C$_{6}$H$_{6}$S$_{4}$ (P2$_{1}$) was studied in r²SCAN+D3(BJ), where its volume equals 12.7 A^3/atom.
AgCuIn$_{4}$ (C2/m) was studied in PBEsol (remark: doubtful: it relaxed to a cell whose proportions differ from the given one's by over 8%), where its volume equals 20.8 A^3/atom.